{"formula": "SiO2 on Si(001) under 1.5% biaxial tension", "case": "O atom (bonded to 2 Si at 1.63 to 1.64 Å with an angle of 133°; 2.5 Å from the defect's centre; 2.8 Å into the amorphous SiO2 from the interface) at an O vacancy (charge 0; 2.6 Å into the amorphous SiO2 from the interface) in a stack", "xc": "r2SCAN ΔSCF on HSE06 geometries", "remark": "atoms' shifts narrowly missed their lab check; one small model of the interface", "defect-induced shift in the O 1s binding energy of the same atom [eV]": -0.33}
{"formula": "ligand exchange between [Hf(OH)6]²⁻ and H3PO4 in water (yielding [Hf(HPO4)(OH)4(H2O)]²⁻ + H2O)", "case": "ligand, in any protonation state: phosphate", "xc": "ωB97M-V/SMD//B3LYP-D4 with 12 explicit outer waters", "remark": "not checked against measurements, and ωB97M-V/SMD's mean absolute error on binding constants is 1.8 log units; a structure keeps a stray imaginary mode", "log_10 K (25 °C)": 14.1, "standard Gibbs energy of reaction (Δ_rG°) at 25 °C [kJ mol⁻¹]": -80.2}
{"formula": "bare cubic TaN(100), distorted", "case": "surface Ta atom (bonded to 5 N, and to N of the adsorbate; 0.6 Å below the adsorbate-free surface's top heavy atom) beside reacted N2O (split into N2 (on Ta) and O (on Ta)), coverage 0.65 per nm²", "xc": "RPBE ΔSCF on r2SCAN+rVV10 geometries", "remark": "its lab check passed, but had no case like this; the thin slab distorts; the surface is metastable, as it has a lower form; the slab is probably too thin, so it may be 0.4 eV off; its calibration, in a metal, may not carry over; other products may be lower", "Ta 4f7/2 BE (vs. E_F, one-point calibration to experiment) [eV]": 23.69}
{"formula": "bare Ru(0001)", "case": "reaction MoO2Cl2 → MoO2Cl* + Cl* at a full inhibitor layer of butylphosphonic acid (bound by BuPO3H2 → PC4H10O3* + ½ H2; 5.7 per nm²), less one molecule per cell,, 1.57 nm² cell, gas at 10 Pa", "xc": "transition-state theory on optB88-vdW//r2SCAN+rVV10", "remark": "not checked against measurements; from a constrained structure, not a true saddle; the product can fall back, so it assumes a further step that takes 1 s; the reference layer relaxed to a lower form; with estimated vibrations", "log10 of the net rate per site in s⁻¹ at 250 °C, for this reaction in the absence of competing ones": -2.8, "log10 of the net rate per site in s⁻¹ at 400 °C, for this reaction in the absence of competing ones": -2.2, "log10 of the net rate per site in s⁻¹ at 550 °C, for this reaction in the absence of competing ones": -3.0}
{"formula": "fluorine-on-oxygen substitutional defect in amorphous indium-gallium-zinc oxide (In:Ga:Zn molar ratio of 1:2:1)", "case": "O site with Zn–O = 1.99 Å, In–O = 2.16, 2.23 Å and Ga–O = 2.18 Å before defect formation", "xc": "HSE06 (relaxed in HSE06)", "remark": "a learned potential made the glass; not checked against measurements; one site in one model; includes a lasting rearrangement of the glass", "E_c − ε(-/+) [eV]": -0.44}
{"formula": "atomic I adsorbate on Si-terminated t-MoSi2(112) with 16.9 preadsorbed Si/nm²", "case": "1.24 nm² of surface per periodic cell", "xc": "RPBE//rev-vdW-DF2", "remark": "the same calculation in rev-vdW-DF2 missed its lab check on clean surfaces; the surface itself rearranges; the layer rearranges into a lower form than its reference; the layer has a lower arrangement that the search missed", "E_ads (negative if bound) [eV]": -2.27, "E_ads − E_ads(clean surface), positive if weaker [eV]": 0.05}
{"formula": "one Pd adatom on free-standing monolayer 1H-MoS2 with a 21.8° pentagon-heptagon tilt boundary containing Mo-Mo bonds", "xc": "rev-vdW-DF2 on r2SCAN+rVV10 geometries", "remark": "the same calculation in r2SCAN+rVV10 missed its lab check", "E_b at the lowest-energy site, relative to the free atom (positive = bound) [eV]": 3.65, "energy at the penetration transition state, referenced to the free atom [eV]": -1.56, "energy of the lowest-energy site referenced to the adatom on the pristine sheet [eV]": -1.30, "energy relative to an adatom on the pristine sheet at the transition state for passing through [eV]": 0.79}
{"formula": "bare TiN(100)", "case": "bis(ethylbenzene)molybdenum adsorbed on a full inhibitor layer of pyridine (bound by pyridine → C5H4N* + ½ H2; 4.5 per nm²), 1.78 nm² cell", "xc": "transition-state theory on rev-vdW-DF2//r2SCAN+rVV10", "remark": "not checked against measurements; a structure isn't fully relaxed; its electronic state is in doubt; with estimated vibrations", "150 °C rate constant for desorption as the intact molecule, as log10(k/s⁻¹)": 12.7}
{"formula": "non-crystalline Ga-Zn oxide of metal composition Ga:Zn = 1:2", "case": "Ga atom (bonded to 4 O at 1.82 to 1.89 Å), undefected host, quenched structure no. 2", "xc": "HSE06 on r2SCAN geometries", "remark": "such values missed their lab check; a learned potential made the glass", "⁷¹Ga quadrupole coupling C_Q (eQV_zz/h) [MHz]": -11.4}
{"formula": "In-Nb co-doped m-HfO2 (P21/c), 3.12 cat% In and 3.12 cat% Nb", "case": "σ = 0, single SQS configuration, Hf30InNbO64", "xc": "r2SCAN", "remark": "not checked against measurements", "shortest axis of the pseudocubic unit cell [Å]": 5.112, "median of the three pseudocubic lattice parameters [Å]": 5.180, "longest edge of the pseudocubic cell [Å]": 5.295}
{"formula": "subsurface interstitial N under the Pt(111) surface", "case": "the most weakly bound atom of an adsorbed layer of 4.2 N atoms/nm² (2 per cell), with the others left on the surface, most stable site up to 2.15 Å deep", "xc": "rev-vdW-DF2", "lowest of three vibrational eigenfrequencies with only the N atom free to move [1/cm]": 491, "N vibrational frequency (second highest of three modes, frozen lattice) [1/cm]": 661, "highest of the three vibrational frequencies of N (host atoms fixed) [1/cm]": 664}
{"formula": "the reaction Mo(OH)N* + H* → MoN* + H2O* on Mo/N-terminated β-Mo2N(001)", "xc": "harmonic transition-state theory on RPBE//rev-vdW-DF2", "remark": "the program warned about an electronic state; the saddle is only one stage's, and another may be higher; DFT didn't follow the whole path", "log10(k_f/s⁻¹) at 200 °C, per site at unit coverages": -9.8, "log10(k_f/s⁻¹) at 300 °C, per site at unit coverages": -5.6, "log10(k_f/s⁻¹) at 400 °C, per site at unit coverages": -2.8, "base-10 logarithm of the per-site reverse rate constant in s⁻¹ at 300 °C and unit coverages": 9.1}